Simulation summary

| formula | space group | method | remark | ε<sub>∞</sub> | real part of the refractive index | optical anisotropy Δn | reflectivity below the band gap | electronic polarizability α<sub>e</sub> [Å³ per formula unit] | highest polar longitudinal optical phonon frequency [cm-1] |
|---|---|---|---|---|---|---|---|---|---|
| SrNb2O6 | P63/mcm | r2SCAN meta-GGA | has imaginary modes | 4.10 | 2.03 | 0.379 | 0.115 | 15.8 | 736 |